YInSb2S8 in #12 by mTASK → conduction-band effective mass 0.65 m_0
Sr<sub>3</sub>Al<sub>2</sub>O<sub>6</sub> in I4/mmm, #139 by TM → E<sub>f</sub> -3.02 eV per atom; vs lab value: Sr3Al2O6 (Pa-3): formation enthalpy = -844.79 kcal/mol (298 K)
CaMg2H6 in P4/mmm by vdW-DF-C09 (remark: without LO-TO splitting) → highest-frequency Γ mode without LO–TO splitting 1698 cm⁻¹
Y2AsBi in P4/nmm by DFT-HSE06 → mean density of states in a window of roughly ±0.2 eV centred on E<sub>F</sub> 0.124 states/eV per atom
CoCuW<sub>2</sub>P<sub>4</sub> in P-3m1, #164 by PBEsol+DMFT → largest persistent d-electron local moment in the paramagnet 0.066 Bohr magnetons, maximum instantaneous local moment of a d shell 1.309 Bohr magnetons, ratio of the quasiparticle effective mass to the band mass 1.059
InTe in R3m, -3% biaxial strain in the (0001) plane by r2SCAN+D3(BJ) → ΔE vs. the undeformed cell 14.59 meV per atom, average in-plane stress (σ<sub>xx</sub> + σ<sub>yy</sub>)/2 (tensile > 0) -2.247 GPa
TiGaAl2 in I4/mmm by DFT-r2SCAN → mean atomic volume 15.6 Å3/atom
CTiV in P-3m1, #164, 4/4 SL by DFT-PBEsol → E<sub>f</sub> -0.58 eV per atom